1. CaMg$_{2}$ (#194): optB86b-vdW formation energy -0.14 eV/atom; vs observed: formation enthalpy = -39.4 kJ/mol (Laves phase, 298 K, acid solution calorimetry)
2. cubic BAs (F-43m): r²SCAN+D4 formation energy -0.13 eV/atom
3. Rb$_{4}$Ge(P$_{2}$Se$_{6}$)$_{2}$ (#29): PBE0 formation energy -0.64 eV/atom
4. alpha-MgH2 (P42/mnm): DFT (PBEsol) formation energy -0.21 eV/atom; vs observed: formation enthalpy = -74 kJ/mol (from hydrogen-saturated metal and H2 gas, van't Hoff plot)
5. Sr2YbNbO6 (P21/c): DFT (PBE) formation energy -2.94 eV/atom
6. alpha-Li$_{3}$N: vdW-DF-cx formation energy -0.40 eV/atom; vs observed: formation enthalpy = -164 kJ/mol
7. Cr$_{2}$AlC MAX phase (#194): optB86b-vdW formation energy -0.21 eV/atom
8. FeOCl (#59): DFT (r2SCAN) formation energy -1.43 eV/atom; vs observed: formation enthalpy = -407.1 kJ/mol (298 K)
9. filled skutterudite LaRu$_{4}$Sb$_{12}$: RPBE formation energy -0.33 eV/atom
10. defect chalcopyrite HgGa$_{2}$Se$_{4}$: revPBE+D3 formation energy -0.47 eV/atom
11. InF$_{3}$ (#167): rev-vdW-DF2 formation energy -2.57 eV/atom; vs observed: formation enthalpy = -1189 kJ/mol
12. Ca$_{2}$Ge (#62): DFT (PBEsol) formation energy -0.65 eV/atom